Calculated properties

## 3C-gallium phosphide, native Ga interstitial (Ga_{i}), charge +2, spin 1/2, about Td symmetry, nucleus: P with 4 Ga at 2.34 to 2.37 Å, 5.96 Å from the atom with the most spin, mean of 12 alike
PBEsol on HSE06 geometries results
remark: the isotropic part lacks core polarization; in a test radical the isotropic part was over 25% off the all-electron value
isotropic ³¹P hyperfine coupling a: 6.60 MHz
axial ³¹P hyperfine coupling b (A∥ = a + 2b): 3.03 MHz